Simulation summary

- surface Ni(PF3)4 splitting into Ni(PF3)3 and PF3, all adsorbed, on Al/Ni-terminated NiAl(110) precovered with 1.8 PF3 per nm², 1.64 nm² of surface per periodic cell: rev-vdW-DF2 Ni-P bond length in the transition state (breaking bond) 3.54 angstrom, magnitude of the imaginary frequency at the transition state in the rigid-slab approximation 38 cm-1, total net Bader charge of the adsorbed species in the TS geometry -0.14 e, ΔE_ZPE‡ for the forward reaction -0.06 eV